Computed values

Formula	Space group	Theory	Remark	Result
Sr3BrCl5	C2/m	r2SCAN+rVV10	-	hole eff. mass (3° from a) 3.3 m_0; hole effective mass along the b axis 4.4 m_0; hole effective mass at 3° from the normal to the ab plane 11 m_0
Y2FeGa	P4/mmm	DFT (r2SCAN)	-	interband ε2 at 3 eV 15; interband ε2 at 5 eV 6.6
LiPb2OsO6	P21/c	hybrid DFT (HSE06)	-	calculated electronic band gap 0.00 eV
C15H9Br3N2O2	P1	r2SCAN+rVV10	-	H–O nearest-neighbor distance 1.03 angstrom; C–H nearest-neighbor distance 1.08 angstrom; C–O nearest-neighbor distance 1.22 angstrom; C–N nearest-neighbor distance 1.30 angstrom; dNN(C–C) 1.38 angstrom; C–Br nearest-neighbor distance 1.88 angstrom
MoNi2Pt2	C2/m	DFT (r2SCAN)	metallic, and in good metals electrons carry most of the heat	ratio of bulk modulus to shear modulus 2.56; vl 5.19 km s⁻¹; transverse acoustic velocity 2.63 km s⁻¹; Debye sound velocity vD 2.95 km s⁻¹; Debye temperature θD 370 K; amorphous limit of the lattice thermal conductivity 1.0 W/(m·K)
AgNbF6	C2/m	DFT (r2SCAN)	-	average volume per atom 16.3 Å^3/atom
Y4ZnIn3	P4/mmm	DFT (r2SCAN)	-	Y-4d N(EF) per eV per Y atom 0.77; Zn-3d N(EF) per eV per Zn atom 0.014; In-5s N(EF) per eV per In atom 0.031; In-5p N(EF) per eV per In atom 0.16
Mg5Ag6Zn	Immm	DFT (r2SCAN)	-	ħω_p (intraband, unscreened) 7.58 eV; minimum Drude plasma frequency over polarization directions 7.15 eV; lowest plasmon energy 8.08 eV; plasmonic quality factor −ε1/ε2 at 633 nm 0.43; solar energy absorption of an opaque layer 19 %; luminous transmittance T_lum for a 10 nm thin film 21 %
Ra2ZnAs2	Ibam	r2SCAN+rVV10	-	enthalpy of formation -1.05 eV atom⁻¹
CoPd2	Pnma	DFT (r2SCAN)	-	ρλ product along the least favorable axis 13.9 ×10⁻¹⁶ Ω m²; spin polarization of the current 68 %
Cu2MnTeO6	R3	hybrid DFT (HSE06)	-	calculated electronic band gap 0.07 eV
Ba2SrMg2	Cmmm	DFT (r2SCAN)	elastically unstable	stiffness coefficient c44 -19.9 GPa; stiffness coefficient c55 15.0 GPa; stiffness coefficient c66 11.6 GPa